orthorhombic PbGe5SiC (Pmm2, no. 25) was studied in HISS+SOC, where its mean atomic volume equals 20.5 Å^3/atom.
LiSnGaF6 (P312) was studied in PET-MAD-S 1.6 (machine-learned potential), where its mean atomic volume equals 13.2 Å^3/atom.